First-principles data

monoclinic HfO2 (P21/c), Al on Hf's site next to La on Hf's site by HSE06 -> association energy ((Al_Hf-La_Hf)′′ from Al_Hf′ + La_Hf′, energy released on pairing) 0.42 eV